DFT results

| Formula | Symmetry | System | Functional | Remark | Result |
|---|---|---|---|---|---|
| 4H-SiC | P63mc | fluorine atom occupying a carbon lattice site paired with a magnesium atom occupying a silicon lattice site, 4H polytype, charge 0, spin 1/2, on the hexagonal site of C and the quasi-cubic site of Si, about C1 symmetry, nucleus: C with 4 Si at 1.85 to 1.90 Å, 1.85 Å from the atom with the most spin | DFT-HSE06 | this charge is never the stable one | isotropic ¹³C hyperfine coupling constant 13.5 MHz; b(¹³C) (where A∥ = a + 2b) 4.77 MHz; ∫(ρ↑ − ρ↓) dV over the atom's Voronoi cell 0.050 electrons; atomic s spin population ρs (PAW sphere) 0.002 electrons; net p-electron spin within the atom's projector augmented-wave sphere 0.018 electrons |
| C | Fd-3m | substitutional sulfur dopant, charge +1, spin 1/2, about C3v symmetry, nucleus: C with 3 C at 1.52 to 1.53 Å and 1 S at 1.82 Å, 1.82 Å from the atom with the most spin | DD-PBE0 on HSE06 geometries | - | isotropic ¹³C hyperfine coupling constant 183 MHz; b(¹³C) (where A∥ = a + 2b) 16.3 MHz; ∫(ρ↑ − ρ↓) dV over the atom's Voronoi cell 0.141 electrons |